Computed values

- N on O's site with added F near the interface of amorphous HfO2 on amorphous In2O3, 2.3 Å into the amorphous In2O3 from interface 1: HSE06 hybrid DFT (remark: one site in one model; a metastable level; the glass itself may hold the carrier; includes a wider rearrangement of the stack; an unsure charge correction; its depth differs with its charge; this method missed its lab check) E_t − E_v (+6/+5), a-In2O3 1.50 eV